Relaxed structures from a DFT study of Y on Ir's site at the 1/2⟨110⟩ edge dislocation in Ir (Fm-3m)

They can include metastable forms and reference structures, such as a clean host or a free molecule. Learned potentials proposed many of the starting structures, and made any amorphous part.

The defect in the dipole's cell (Ir743Y), relaxed in PBEsol with the first 506 atoms held:
744
Lattice="42.242 0 0 0.0701 26.5451 2.3458 0 0 9.383" pbc="T T T"
Ir 2.668 1.22 0.73
Ir 16.853 1.278 0.72
Ir 5.489 1.352 0.706
Ir 8.315 1.439 0.677
Ir 11.181 1.449 0.669
Ir 14.026 1.4 0.69
Ir 28.224 7.383 0.734
Ir 30.926 7.353 0.733
Ir 33.63 7.372 0.733
Ir 36.332 7.435 0.734
Ir 25.526 7.457 0.736
Ir 39.026 7.532 0.736
Ir 22.84 7.565 0.741
Ir 41.702 7.654 0.747
Ir 39.303 0.955 0.769
Ir 42.103 1.085 0.75
Ir 20.177 7.7 0.76
Ir 2.107 7.796 0.775
Ir 17.555 7.863 0.803
Ir 4.707 7.96 0.83
Ir 7.276 8.044 0.896
Ir 9.841 8.022 0.949
Ir 12.414 8.031 0.931
Ir 14.977 8.009 0.867
Ir 6.8 3.602 1.431
Ir 9.733 3.622 1.377
Ir 12.665 3.618 1.392
Ir 37.836 3.08 1.538
Ir 21.181 3.238 1.515
Ir 40.616 3.198 1.523
Ir 1.162 3.329 1.503
Ir 18.383 3.382 1.49
Ir 3.962 3.468 1.474
Ir 15.565 3.534 1.456
Ir 26.924 9.634 1.507
Ir 29.598 9.582 1.502
Ir 32.273 9.576 1.502
Ir 34.949 9.616 1.505
Ir 24.257 9.728 1.515
Ir 37.622 9.698 1.511
Ir 40.283 9.813 1.522
Ir 0.686 9.95 1.541
Ir 21.604 9.854 1.529
Ir 40.096 16.521 1.542
Ir 35.063 2.984 1.55
Ir 18.97 10.005 1.554
Ir 3.313 10.1 1.57
Ir 5.931 10.223 1.606
Ir 13.737 10.248 1.623
Ir 16.351 10.158 1.589
Ir 8.541 10.271 1.633
Ir 11.137 10.272 1.638
Ir 0.492 16.664 1.564
Ir 3.149 16.787 1.577
Ir 16.514 16.827 1.579
Ir 5.818 16.881 1.584
Ir 8.494 16.936 1.588
Ir 11.169 16.945 1.59
Ir 13.844 16.908 1.586
Ir 8.284 5.759 2.011
Ir 11.192 5.761 1.983
Ir 14.15 5.728 2.069
Ir 17.116 5.632 2.23
Ir 5.264 5.703 2.182
Ir 30.916 5.138 2.314
Ir 25.435 5.249 2.306
Ir 28.178 5.171 2.312
Ir 33.652 5.159 2.313
Ir 36.393 5.227 2.308
Ir 39.138 5.327 2.3
Ir 22.684 5.359 2.296
Ir 41.892 5.447 2.288
Ir 19.923 5.49 2.277
Ir 2.424 5.579 2.26
Ir 36.253 11.873 2.282
Ir 38.904 11.98 2.296
Ir 41.544 12.115 2.315
Ir 20.355 12.164 2.323
Ir 1.937 12.261 2.339
Ir 38.68 18.671 2.3
Ir 41.312 18.822 2.337
Ir 40.864 25.39 2.347
Ir 1.424 25.523 2.329
Ir 4.221 25.648 2.309
Ir 18.241 25.573 2.321
Ir 7.017 25.749 2.291
Ir 15.44 25.696 2.301
Ir 9.823 25.798 2.282
Ir 12.638 25.779 2.285
Ir 17.726 12.317 2.352
Ir 4.569 12.395 2.368
Ir 15.094 12.433 2.383
Ir 7.204 12.476 2.398
Ir 9.835 12.503 2.415
Ir 12.462 12.49 2.409
Ir 1.739 18.95 2.353
Ir 4.428 19.056 2.357
Ir 7.128 19.131 2.358
Ir 15.235 19.091 2.356
Ir 9.832 19.166 2.358
Ir 12.534 19.152 2.358
Ir 38.052 25.254 2.368
Ir 6.901 1.404 3.036
Ir 12.611 1.437 3.022
Ir 9.741 1.451 3.015
Ir 37.904 0.892 3.124
Ir 40.702 1.019 3.105
Ir 1.263 1.153 3.086
Ir 18.266 1.205 3.077
Ir 4.078 1.289 3.065
Ir 15.44 1.345 3.052
Ir 26.874 7.415 3.08
Ir 29.575 7.362 3.079
Ir 32.278 7.357 3.079
Ir 34.981 7.399 3.079
Ir 24.181 7.507 3.083
Ir 37.68 7.48 3.08
Ir 21.505 7.63 3.094
Ir 40.367 7.59 3.086
Ir 0.788 7.722 3.104
Ir 18.86 7.777 3.123
Ir 3.413 7.877 3.145
Ir 37.529 14.145 3.074
Ir 40.161 14.284 3.102
Ir 0.554 14.429 3.126
Ir 19.109 14.479 3.132
Ir 3.196 14.561 3.144
Ir 16.465 14.604 3.149
Ir 0.226 21.094 3.146
Ir 2.979 21.211 3.135
Ir 5.723 21.307 3.128
Ir 13.938 21.339 3.125
Ir 16.682 21.254 3.132
Ir 8.463 21.368 3.123
Ir 11.2 21.38 3.123
Ir 16.264 7.949 3.179
Ir 5.994 8.019 3.209
Ir 13.695 8.034 3.247
Ir 5.849 14.661 3.157
Ir 8.505 14.715 3.168
Ir 11.159 14.723 3.171
Ir 13.813 14.687 3.163
Ir 39.701 20.963 3.17
Ir 8.557 8.041 3.273
Ir 11.129 8.018 3.297
Ir 8.262 3.624 3.741
Ir 11.193 3.619 3.722
Ir 19.783 3.308 3.849
Ir 2.56 3.398 3.836
Ir 5.374 3.54 3.803
Ir 16.979 3.456 3.82
Ir 14.134 3.597 3.773
Ir 28.261 9.602 3.85
Ir 30.936 9.573 3.847
Ir 33.611 9.59 3.849
Ir 36.449 3.028 3.89
Ir 39.225 3.137 3.877
Ir 42.009 3.262 3.859
Ir 25.59 9.676 3.856
Ir 36.286 9.652 3.853
Ir 22.928 9.787 3.867
Ir 38.954 9.752 3.861
Ir 20.285 9.927 3.886
Ir 41.608 9.879 3.876
Ir 2.001 10.024 3.9
Ir 17.659 10.085 3.916
Ir 4.623 10.17 3.934
Ir 38.783 16.446 3.872
Ir 41.413 16.594 3.9
Ir 1.818 16.728 3.917
Ir 4.482 16.838 3.927
Ir 17.845 16.773 3.92
Ir 7.156 16.914 3.933
Ir 9.832 16.946 3.935
Ir 12.507 16.933 3.934
Ir 15.18 16.873 3.929
Ir 40.962 23.214 3.93
Ir 1.507 23.342 3.911
Ir 4.286 23.459 3.897
Ir 7.058 23.548 3.886
Ir 15.374 23.501 3.892
Ir 9.83 23.593 3.882
Ir 12.601 23.575 3.884
Ir 15.043 10.213 3.953
Ir 7.238 10.257 3.968
Ir 9.84 10.274 3.984
Ir 12.435 10.265 3.979
Ir 9.744 5.763 4.33
Ir 6.777 5.737 4.43
Ir 12.648 5.752 4.35
Ir 15.676 5.691 4.517
Ir 24.061 5.301 4.647
Ir 37.765 5.274 4.65
Ir 21.305 5.423 4.634
Ir 40.514 5.385 4.641
Ir 1.031 5.513 4.623
Ir 3.833 5.646 4.58
Ir 18.526 5.561 4.604
Ir 34.925 11.836 4.621
Ir 37.58 11.921 4.634
Ir 5.619 25.703 4.646
Ir 14.04 25.745 4.637
Ir 8.418 25.781 4.63
Ir 11.232 25.798 4.628
Ir 29.547 5.148 4.66
Ir 32.284 5.142 4.66
Ir 26.807 5.205 4.655
Ir 35.022 5.188 4.657
Ir 40.225 12.045 4.651
Ir 0.62 12.187 4.672
Ir 19.04 12.241 4.683
Ir 3.253 12.332 4.699
Ir 5.886 12.443 4.729
Ir 16.41 12.382 4.713
Ir 13.778 12.468 4.744
Ir 39.99 18.75 4.668
Ir 0.401 18.888 4.692
Ir 3.081 19.006 4.701
Ir 16.582 19.046 4.701
Ir 5.777 19.098 4.703
Ir 13.885 19.127 4.703
Ir 8.48 19.154 4.704
Ir 11.183 19.165 4.704
Ir 39.46 25.323 4.703
Ir 42.266 25.457 4.684
Ir 2.823 25.587 4.665
Ir 16.84 25.638 4.656
Ir 8.52 12.495 4.755
Ir 11.148 12.501 4.761
Ir 42.103 1.085 5.442
Ir 2.668 1.22 5.422
Ir 16.853 1.279 5.411
Ir 5.489 1.353 5.398
Ir 8.315 1.439 5.369
Ir 11.181 1.449 5.36
Ir 14.027 1.4 5.381
Ir 28.224 7.383 5.425
Ir 30.926 7.353 5.424
Ir 33.63 7.372 5.425
Ir 36.332 7.435 5.425
Ir 25.526 7.457 5.427
Ir 39.026 7.532 5.428
Ir 22.84 7.565 5.433
Ir 41.702 7.653 5.439
Ir 38.845 14.211 5.434
Ir 39.303 0.955 5.46
Ir 20.177 7.7 5.451
Ir 2.107 7.796 5.467
Ir 17.555 7.863 5.494
Ir 4.706 7.96 5.521
Ir 41.478 14.357 5.46
Ir 1.874 14.498 5.481
Ir 17.789 14.546 5.487
Ir 4.521 14.617 5.497
Ir 7.177 14.694 5.509
Ir 9.832 14.725 5.517
Ir 12.485 14.711 5.514
Ir 15.139 14.652 5.502
Ir 41.089 21.03 5.501
Ir 1.604 21.155 5.486
Ir 4.352 21.263 5.477
Ir 7.094 21.343 5.471
Ir 15.309 21.3 5.474
Ir 9.832 21.38 5.468
Ir 12.568 21.366 5.469
Ir 7.276 8.044 5.588
Ir 9.841 8.022 5.641
Ir 12.414 8.031 5.622
Ir 14.977 8.009 5.559
Ir 15.564 3.534 6.148
Ir 6.8 3.602 6.122
Ir 9.733 3.622 6.068
Ir 12.665 3.618 6.084
Ir 35.063 2.984 6.241
Ir 37.836 3.08 6.229
Ir 21.181 3.238 6.207
Ir 40.616 3.198 6.214
Ir 1.162 3.329 6.194
Ir 18.384 3.381 6.181
Ir 3.962 3.468 6.166
Ir 26.924 9.634 6.198
Ir 29.598 9.582 6.194
Ir 32.273 9.576 6.193
Ir 34.949 9.616 6.197
Ir 24.257 9.728 6.206
Ir 37.622 9.698 6.203
Ir 40.283 9.813 6.213
Ir 0.686 9.95 6.232
Ir 21.604 9.854 6.221
Ir 18.97 10.005 6.245
Ir 40.096 16.521 6.234
Ir 2.897 23.403 6.249
Ir 16.763 23.449 6.244
Ir 5.673 23.508 6.236
Ir 13.988 23.544 6.232
Ir 8.444 23.577 6.229
Ir 11.215 23.592 6.228
Ir 3.313 10.1 6.262
Ir 5.931 10.223 6.298
Ir 13.737 10.248 6.314
Ir 16.351 10.158 6.28
Ir 8.541 10.271 6.324
Ir 11.137 10.272 6.33
Ir 0.492 16.664 6.256
Ir 3.149 16.787 6.269
Ir 16.514 16.827 6.271
Ir 5.818 16.881 6.276
Ir 8.494 16.936 6.28
Ir 11.169 16.945 6.281
Ir 13.844 16.908 6.277
Ir 39.565 23.145 6.288
Ir 0.115 23.28 6.266
Ir 8.284 5.759 6.702
Ir 11.192 5.761 6.675
Ir 14.15 5.728 6.76
Ir 17.116 5.632 6.922
Ir 5.264 5.703 6.873
Ir 30.916 5.138 7.006
Ir 25.435 5.249 6.998
Ir 28.178 5.17 7.004
Ir 33.652 5.159 7.005
Ir 36.393 5.227 7
Ir 39.138 5.327 6.992
Ir 22.684 5.359 6.987
Ir 41.892 5.447 6.98
Ir 19.923 5.49 6.968
Ir 2.424 5.579 6.952
Ir 36.253 11.873 6.973
Ir 38.904 11.98 6.988
Ir 41.544 12.115 7.006
Ir 20.355 12.164 7.015
Ir 1.936 12.261 7.031
Ir 17.726 12.317 7.043
Ir 38.68 18.671 6.992
Ir 41.312 18.822 7.029
Ir 1.739 18.95 7.044
Ir 4.428 19.056 7.048
Ir 7.128 19.131 7.049
Ir 15.235 19.091 7.048
Ir 9.832 19.166 7.05
Ir 12.534 19.152 7.049
Ir 40.864 25.39 7.039
Ir 1.424 25.523 7.02
Ir 4.221 25.648 7.001
Ir 18.241 25.573 7.013
Ir 7.017 25.749 6.983
Ir 15.441 25.696 6.992
Ir 9.823 25.798 6.973
Ir 12.638 25.779 6.977
Ir 4.569 12.395 7.059
Ir 15.094 12.433 7.075
Ir 7.204 12.476 7.089
Ir 9.835 12.503 7.106
Ir 12.462 12.49 7.101
Ir 38.052 25.254 7.06
Ir 15.44 1.345 7.743
Ir 6.901 1.405 7.728
Ir 12.611 1.437 7.714
Ir 9.741 1.451 7.706
Ir 37.904 0.892 7.816
Ir 40.702 1.019 7.797
Ir 1.264 1.153 7.778
Ir 18.266 1.205 7.769
Ir 4.078 1.289 7.756
Ir 26.874 7.415 7.772
Ir 29.575 7.362 7.77
Ir 32.278 7.357 7.77
Ir 34.981 7.399 7.771
Ir 24.181 7.507 7.775
Ir 37.68 7.48 7.772
Ir 21.505 7.63 7.786
Ir 40.367 7.59 7.777
Ir 0.788 7.722 7.796
Ir 18.86 7.777 7.815
Ir 3.413 7.877 7.837
Ir 37.529 14.145 7.766
Ir 40.161 14.284 7.794
Ir 0.554 14.429 7.817
Ir 19.109 14.479 7.824
Ir 3.196 14.561 7.835
Ir 16.465 14.604 7.841
Ir 5.849 14.661 7.849
Ir 0.226 21.094 7.838
Ir 2.979 21.211 7.827
Ir 5.723 21.307 7.819
Ir 13.938 21.339 7.817
Ir 16.682 21.254 7.824
Ir 8.463 21.368 7.815
Ir 11.2 21.38 7.814
Ir 16.264 7.949 7.87
Ir 5.994 8.019 7.9
Ir 13.695 8.034 7.938
Ir 8.505 14.715 7.86
Ir 11.159 14.723 7.863
Ir 13.813 14.687 7.855
Ir 39.701 20.963 7.862
Ir 8.558 8.041 7.964
Ir 11.129 8.018 7.988
Ir 8.262 3.625 8.433
Ir 11.194 3.619 8.413
Ir 19.783 3.308 8.541
Ir 2.56 3.398 8.527
Ir 5.374 3.54 8.494
Ir 16.979 3.456 8.511
Ir 14.134 3.597 8.465
Ir 28.261 9.602 8.542
Ir 30.935 9.573 8.539
Ir 33.611 9.59 8.54
Ir 25.59 9.676 8.547
Ir 36.286 9.652 8.545
Ir 36.449 3.028 8.582
Ir 39.225 3.137 8.568
Ir 42.009 3.262 8.551
Ir 22.928 9.787 8.558
Ir 38.954 9.752 8.553
Ir 20.285 9.927 8.577
Ir 41.608 9.879 8.567
Ir 2.001 10.024 8.591
Ir 17.659 10.085 8.608
Ir 4.623 10.17 8.625
Ir 15.043 10.213 8.644
Ir 38.783 16.446 8.564
Ir 41.413 16.594 8.592
Ir 1.818 16.728 8.609
Ir 4.482 16.838 8.619
Ir 17.845 16.773 8.612
Ir 7.156 16.914 8.624
Ir 9.832 16.946 8.627
Ir 12.507 16.933 8.625
Ir 15.18 16.873 8.62
Ir 40.962 23.214 8.622
Ir 1.507 23.342 8.603
Ir 4.286 23.459 8.588
Ir 7.058 23.548 8.577
Ir 15.374 23.501 8.583
Ir 9.83 23.593 8.574
Ir 12.601 23.575 8.575
Ir 7.238 10.257 8.659
Ir 9.84 10.274 8.675
Ir 12.435 10.265 8.671
Ir 9.744 5.764 9.022
Ir 12.648 5.752 9.041
Ir 6.776 5.737 9.122
Ir 15.676 5.691 9.209
Ir 26.807 5.205 9.347
Ir 35.022 5.188 9.348
Ir 24.061 5.301 9.339
Ir 37.765 5.274 9.342
Ir 21.305 5.423 9.326
Ir 40.515 5.385 9.332
Ir 1.031 5.513 9.315
Ir 3.833 5.646 9.271
Ir 18.526 5.561 9.295
Ir 34.925 11.836 9.313
Ir 37.58 11.921 9.326
Ir 40.225 12.045 9.342
Ir 16.84 25.638 9.348
Ir 5.619 25.703 9.337
Ir 14.04 25.745 9.329
Ir 8.418 25.781 9.322
Ir 11.232 25.798 9.319
Ir 29.547 5.148 9.351
Ir 32.284 5.142 9.352
Ir 0.62 12.187 9.363
Ir 19.04 12.241 9.374
Ir 3.253 12.332 9.39
Ir 5.886 12.443 9.421
Ir 16.41 12.382 9.404
Ir 8.52 12.495 9.446
Ir 13.777 12.468 9.436
Ir 39.99 18.75 9.36
Ir 0.401 18.888 9.384
Ir 3.081 19.006 9.393
Ir 16.582 19.046 9.392
Ir 5.777 19.098 9.395
Ir 13.885 19.127 9.395
Ir 8.48 19.154 9.395
Ir 11.183 19.165 9.395
Ir 39.46 25.323 9.395
Ir 42.266 25.457 9.375
Ir 2.823 25.587 9.356
Ir 11.148 12.501 9.452
Ir 38.845 14.211 10.126
Ir 41.478 14.357 10.152
Ir 1.874 14.498 10.172
Ir 17.789 14.546 10.179
Ir 4.521 14.617 10.188
Ir 7.177 14.694 10.201
Ir 9.832 14.725 10.209
Ir 12.485 14.711 10.206
Ir 15.139 14.652 10.194
Ir 41.089 21.03 10.192
Ir 1.604 21.155 10.178
Ir 4.352 21.263 10.168
Ir 7.094 21.343 10.162
Ir 15.309 21.3 10.166
Ir 9.832 21.38 10.16
Ir 12.568 21.366 10.161
Ir 2.897 23.403 10.941
Ir 16.763 23.449 10.936
Ir 5.673 23.508 10.928
Ir 13.988 23.544 10.924
Ir 8.444 23.577 10.92
Ir 11.215 23.592 10.92
Ir 39.565 23.145 10.979
Ir 0.115 23.28 10.957
Ir 19.669 1.138 0.741
Ir 28.092 0.73 0.783
Ir 30.896 0.707 0.797
Ir 33.722 0.763 0.799
Ir 36.516 0.844 0.788
Ir 25.291 0.856 0.766
Ir 22.481 0.997 0.752
Ir 29.519 2.926 1.548
Ir 32.289 2.93 1.55
Ir 26.754 2.993 1.539
Ir 23.971 3.11 1.527
Ir 29.665 16.191 1.465
Ir 32.253 16.234 1.464
Ir 27.043 16.275 1.489
Ir 34.857 16.267 1.481
Ir 24.433 16.41 1.525
Ir 37.473 16.374 1.512
Ir 21.812 16.568 1.552
Ir 19.171 16.709 1.569
Ir 28.422 18.403 2.149
Ir 30.954 18.488 2.159
Ir 33.527 18.453 2.194
Ir 36.092 18.519 2.25
Ir 28.286 11.817 2.276
Ir 30.943 11.787 2.268
Ir 33.597 11.809 2.274
Ir 25.633 11.897 2.288
Ir 22.988 12.013 2.303
Ir 25.864 18.57 2.28
Ir 23.243 18.724 2.325
Ir 20.596 18.866 2.342
Ir 23.844 25.299 2.343
Ir 21.034 25.443 2.335
Ir 17.924 18.991 2.353
Ir 29.523 25.026 2.39
Ir 26.7 25.133 2.354
Ir 32.439 25.09 2.412
Ir 35.258 25.152 2.398
Ir 29.635 14.007 3.037
Ir 32.263 14.01 3.032
Ir 34.895 14.05 3.049
Ir 29.489 0.707 3.132
Ir 26.699 0.785 3.12
Ir 35.121 0.799 3.141
Ir 23.885 0.927 3.107
Ir 21.074 1.069 3.095
Ir 27.001 14.072 3.058
Ir 24.366 14.176 3.086
Ir 21.739 14.327 3.11
Ir 24.886 20.868 3.149
Ir 22.115 21.007 3.141
Ir 19.411 21.141 3.137
Ir 32.316 0.735 3.151
Ir 36.883 20.842 3.232
Ir 31.097 20.743 3.448
Y 28.023 20.774 3.448
Ir 34.019 20.765 3.363
Ir 30.949 16.234 3.805
Ir 33.551 16.243 3.815
Ir 25.737 16.324 3.848
Ir 28.357 16.259 3.821
Ir 36.164 16.312 3.842
Ir 30.903 2.92 3.894
Ir 25.365 3.046 3.879
Ir 28.137 2.951 3.89
Ir 33.679 2.957 3.897
Ir 22.578 3.172 3.867
Ir 23.123 16.491 3.886
Ir 20.494 16.641 3.907
Ir 26.427 22.998 3.944
Ir 23.694 23.124 3.924
Ir 20.919 23.269 3.916
Ir 18.141 23.393 3.903
Ir 32.51 22.901 4.034
Ir 35.372 22.965 3.998
Ir 38.179 23.078 3.955
Ir 29.712 22.929 4.085
Ir 29.672 18.534 4.522
Ir 32.241 18.461 4.507
Ir 29.615 11.798 4.617
Ir 32.269 11.793 4.617
Ir 26.96 11.85 4.627
Ir 24.309 11.952 4.641
Ir 27.085 18.413 4.64
Ir 34.805 18.474 4.566
Ir 37.38 18.59 4.623
Ir 24.55 18.664 4.636
Ir 21.671 12.088 4.659
Ir 21.919 18.796 4.681
Ir 19.259 18.931 4.696
Ir 28.106 25.034 4.716
Ir 25.229 25.247 4.716
Ir 36.663 25.202 4.728
Ir 22.435 25.376 4.687
Ir 19.634 25.511 4.673
Ir 31.053 25.099 4.784
Ir 33.851 25.115 4.752
Ir 22.478 0.999 5.448
Ir 19.669 1.138 5.433
Ir 28.319 14.032 5.389
Ir 30.947 14.01 5.375
Ir 33.578 14.023 5.384
Ir 25.684 14.112 5.419
Ir 36.212 14.09 5.408
Ir 23.055 14.258 5.445
Ir 28.094 0.728 5.474
Ir 30.892 0.702 5.489
Ir 25.296 0.847 5.457
Ir 33.728 0.767 5.496
Ir 36.517 0.844 5.48
Ir 20.425 14.404 5.467
Ir 23.486 20.943 5.494
Ir 38.31 20.896 5.535
Ir 20.768 21.077 5.485
Ir 18.035 21.199 5.48
Ir 26.151 20.728 5.561
Ir 35.436 20.795 5.648
Ir 32.528 20.749 5.768
Ir 29.731 20.756 5.905
Ir 29.518 2.929 6.237
Ir 32.285 2.926 6.24
Ir 26.754 2.994 6.228
Ir 23.975 3.105 6.217
Ir 29.65 16.245 6.16
Ir 32.248 16.233 6.154
Ir 27.051 16.26 6.204
Ir 34.856 16.267 6.173
Ir 24.433 16.413 6.217
Ir 37.472 16.374 6.203
Ir 21.81 16.565 6.243
Ir 19.171 16.709 6.261
Ir 27.936 22.764 6.261
Ir 25.117 23.042 6.291
Ir 36.775 23.012 6.318
Ir 22.306 23.199 6.263
Ir 19.529 23.33 6.253
Ir 31.116 22.919 6.405
Ir 33.945 22.924 6.364
Ir 30.962 18.478 6.85
Ir 28.398 18.516 6.878
Ir 33.526 18.456 6.884
Ir 36.091 18.519 6.941
Ir 28.287 11.816 6.968
Ir 30.942 11.79 6.96
Ir 33.597 11.807 6.964
Ir 25.634 11.896 6.981
Ir 22.989 12.017 6.995
Ir 25.83 18.543 6.969
Ir 23.232 18.719 7.018
Ir 20.592 18.865 7.034
Ir 17.923 18.992 7.045
Ir 26.704 25.115 7.041
Ir 23.835 25.299 7.045
Ir 21.033 25.444 7.025
Ir 29.52 25.013 7.068
Ir 32.457 25.1 7.122
Ir 35.256 25.151 7.086
Ir 29.634 14.015 7.722
Ir 32.262 14.009 7.721
Ir 34.895 14.049 7.741
Ir 29.496 0.712 7.83
Ir 32.314 0.732 7.841
Ir 26.692 0.788 7.811
Ir 35.12 0.799 7.835
Ir 23.889 0.923 7.796
Ir 21.076 1.067 7.787
Ir 27.001 14.067 7.75
Ir 24.369 14.183 7.779
Ir 21.74 14.33 7.802
Ir 22.13 21.009 7.835
Ir 19.412 21.141 7.828
Ir 36.887 20.839 7.921
Ir 24.84 20.854 7.854
Ir 33.975 20.77 8.066
Ir 31.169 20.736 8.154
Ir 28.102 20.782 8.162
Ir 30.951 16.231 8.501
Ir 33.552 16.241 8.505
Ir 28.358 16.255 8.516
Ir 36.164 16.311 8.533
Ir 30.901 2.921 8.585
Ir 25.366 3.046 8.569
Ir 28.136 2.953 8.582
Ir 33.678 2.958 8.588
Ir 22.579 3.173 8.557
Ir 25.743 16.338 8.552
Ir 23.124 16.492 8.578
Ir 20.495 16.642 8.6
Ir 26.517 22.912 8.612
Ir 23.7 23.128 8.625
Ir 38.178 23.078 8.647
Ir 20.923 23.267 8.607
Ir 18.144 23.392 8.595
Ir 32.51 22.921 8.746
Ir 35.366 22.96 8.686
Ir 29.648 22.86 8.757
Ir 32.248 18.449 9.213
Ir 29.681 18.506 9.198
Ir 26.959 11.848 9.319
Ir 29.615 11.797 9.307
Ir 32.269 11.792 9.306
Ir 24.308 11.95 9.331
Ir 27.122 18.492 9.269
Ir 34.807 18.472 9.257
Ir 24.552 18.648 9.344
Ir 37.38 18.59 9.315
Ir 21.671 12.09 9.351
Ir 21.923 18.798 9.375
Ir 19.262 18.931 9.388
Ir 28.127 25.079 9.383
Ir 30.993 25.067 9.449
Ir 33.854 25.118 9.449
Ir 25.273 25.208 9.381
Ir 36.658 25.2 9.418
Ir 22.437 25.373 9.379
Ir 19.637 25.51 9.365
Ir 28.316 14.028 10.078
Ir 30.949 14.005 10.067
Ir 33.578 14.021 10.075
Ir 25.682 14.107 10.111
Ir 36.212 14.091 10.099
Ir 23.055 14.257 10.137
Ir 20.425 14.406 10.159
Ir 26.258 20.779 10.187
Ir 23.525 20.945 10.196
Ir 38.307 20.897 10.228
Ir 20.778 21.077 10.173
Ir 18.04 21.199 10.17
Ir 35.442 20.795 10.326
Ir 32.525 20.746 10.471
Ir 29.668 20.767 10.462
Ir 27.931 22.874 10.943
Ir 19.53 23.33 10.946
Ir 25.137 23.045 10.977
Ir 36.773 23.014 11.009
Ir 22.308 23.197 10.96
Ir 31.069 22.893 11.106
Ir 33.954 22.921 11.063
